First-principles data

With r²SCAN, we obtain for an O vacancy with 2 N in place of 2 O beside it near the interface of amorphous HfO2 on amorphous InGa3Zn2O8 (0.7 Å into the amorphous InGa3Zn2O8 from interface 1) (remark: one site in one model; the glass itself may hold the carrier; the defect moves or rebonds away from this site; includes a wider rearrangement of the stack; the same calculation in HSE06 missed its lab check) a (+4/+3) charge transition level above the a-InGa<sub>3</sub>Zn<sub>2</sub>O<sub>8</sub> VBM of 1.00 eV, a (+3/+2) charge transition level above the a-InGa<sub>3</sub>Zn<sub>2</sub>O<sub>8</sub> VBM of 1.43 eV, a (+3/0) charge transition level above the a-InGa<sub>3</sub>Zn<sub>2</sub>O<sub>8</sub> VBM of 1.34 eV and a (+2/0) charge transition level above the a-InGa<sub>3</sub>Zn<sub>2</sub>O<sub>8</sub> VBM of 1.29 eV.
With HISS, we obtain for H-decorated O vacancy near the interface of amorphous Al<sub>2</sub>O<sub>3</sub> on amorphous InGa<sub>3</sub>Zn<sub>2</sub>O<sub>8</sub> (at a depth of 2.6 Å in amorphous InGa<sub>3</sub>Zn<sub>2</sub>O<sub>8</sub> from interface 1) (remark: one site in one model; one charge is only metastable; the glass itself may hold the carrier; the passivant doesn't stay bonded at the defect; includes a wider rearrangement of the stack; the same calculation in HSE06 missed its lab check) a (+3/+2) charge transition level above the a-InGa<sub>3</sub>Zn<sub>2</sub>O<sub>8</sub> VBM of 4.16 eV.